{"compound": "D022 TiAl3", "space_group": "I4/mmm", "system": "Ag substituting for Ti, 1 in 16", "method": "PBEsol", "substitution energy [eV]": 1.84}